{"formula": "Ti3C2O", "sg": "C2/m, no. 12", "xc": "HISS", "average DOS within approximately ±0.4 eV of the Fermi level [states/eV per atom]": 0.251}
{"formula": "Pd3Cu7", "sg": "P-1, no. 2", "case": "Ni atom occupying a Pd lattice site (Ni_Pd) (next to 12 Cu), 1 in every 9 substituted", "xc": "r2SCAN+rVV10", "remark": "doubtful: it includes the strain energy of another functional's geometry", "substitution energy E_sub [eV]": 0.66}